Task: estimate the r2SCAN meta-GGA result for MgRh2Sn intermetallic (Fm-3m).
Answer: E_f -0.67 eV/atom